DFT results

## the gas-phase protolysis SiHCl2NH2 + NH3 → SiHCl(NH2)2 + HCl
transition-state theory with Eckart tunneling on r2SCAN-D4//ωB97X-D3(BJ) results
remark: the same calculation in ωB97M-V missed its lab check on rates
log10 of the high-pressure-limit rate constant (cm³ molecule⁻¹ s⁻¹) at 100 °C: -15.7
log10 of the high-pressure-limit rate constant (cm³ molecule⁻¹ s⁻¹) at 200 °C: -15.4
log10 of the high-pressure-limit rate constant (cm³ molecule⁻¹ s⁻¹) at 300 °C: -15.1
log10 of the high-pressure-limit rate constant (cm³ molecule⁻¹ s⁻¹) at 400 °C: -14.9

## theta-Al2O3 (space group C2/m), substitutional F on the O site neighboring substitutional N on the O site, charge +1, spin 1/2, on the O site with 3 Al at a mean 1.83 Å and the O site with 3 Al at a mean 1.79 Å, about C1 symmetry, nucleus: O with 3 Al at 1.76 to 1.89 Å, 2.72 Å from the atom with the most spin
PBEsol on HSE06 geometries results
isotropic hyperfine interaction with the oxygen-17 nucleus: -1.24 MHz
anisotropic ¹⁷O hyperfine coupling constant b (A∥ = a + 2b): -3.80 MHz
¹⁷O quadrupole coupling constant: 3.00 MHz
spin-up minus spin-down electron count in the atom's Voronoi cell: 0.021 electrons

## w-AlN, substitutional Ca on the Al site neighboring the N vacancy, charge +1, spin 1/2, about Cs symmetry, nucleus: Al with 3 N at 1.82 to 1.85 Å, with the most spin, mean of 2 alike
DD-PBE0 on HSE06 geometries results
²⁷Al nuclear quadrupole coupling constant (NQCC): 21.8 MHz
spin-up minus spin-down electron count in the atom's Voronoi cell: 0.243 electrons

## amorphous Ga-Zn oxide (Ga:Zn = 1:2), Zn atom (bonded to 3 O and 1 H; to 4 O without the defect; 1.67 Å from the defect) at interstitial H (charge -1; as H on metal; nearest metals Zn at 1.6 Å, Zn at 1.7 Å, Ga at 2.7 Å, Zn at 3.0 Å and Ga at 3.5 Å)
r2SCAN results
remark: such values missed their lab check; a learned potential made the glass; usually not the lowest form at this charge; includes a lasting rearrangement of the glass
⁶⁷Zn quadrupole coupling C_Q (eQV_zz/h): 16.9 MHz
η (EFG): 0.31